Simulation summary

| Formula | System | Functional | Remark | log10(r_net / s⁻¹) per site at 150 °C, competing reactions neglected | log10(r_net / s⁻¹) per site at 250 °C, competing reactions neglected | log10(r_net / s⁻¹) per site at 350 °C, competing reactions neglected | log10(r_net / s⁻¹) per site at 450 °C, competing reactions neglected |
|---|---|---|---|---|---|---|---|
| dried amorphous SiO2, with strained, exposed Si and 1.4 free OH per nm² | reaction SnCl4 → SnCl3* + Cl*, 1.45 nm² cell, gas at 10 Pa | transition-state theory on HSE06-D3(BJ)//r2SCAN+rVV10 | r2SCAN+rVV10 missed its lab check on sticking probabilities; an unconfirmed saddle; one patch of a glass that a learned potential made; the product can fall back, so it assumes a further step that takes 1 s; the slab has a lower form; with estimated vibrations | 2.5 | -0.3 | -2.3 | -3.8 |